Crystal  Symmetry  Case  Theory  Remark  Result
In2Ga2AlSb5  I-4m2  (100) surface, 6.7 Å film  HSE06  -  calculated band-gap energy 0.48 eV
Hf2CoNi6  C2/m  (001) surface, 17.8 Å film  optPBE-vdW  -  mean density of states in a window of roughly ±0.2 eV centred on EF 1.070 states/eV per atom; degree of spin polarisation around EF -11.76 %; largest on-site spin moment 0.720 Bohr magnetons
B3N6NaSr4  Im-3m  -  PBEsol  -  polycrystalline P-wave velocity 5.930 km/s; polycrystalline shear wave velocity 3.337 km/s; Debye temperature ΘD from the average sound velocity 448.4 K
Ga5P2Sb3(100) surface  Imm2  8.3 Å film  r2SCAN-L  doubtful: it includes the strain energy of another functional's geometry  specific surface energy 0.56 J/m^2